Task: estimate the DFT-LDA result for substitutional Si on the Tl site in Cs2NaTlF6 (Fm-3m, #225) (on 1 of 4 sublattice sites) (remark: doubtful: it includes the strain energy of another functional's geometry).
Answer: substitution energy -5.7 eV

Task: estimate the HISS result for substitutional Hg on the Au site in Y6AuAg5 (P2/m, #10) (on 1 of 4 sublattice sites).
Answer: electronic density of states near the Fermi level (within about 0.4 eV) 0.519 states/eV per atom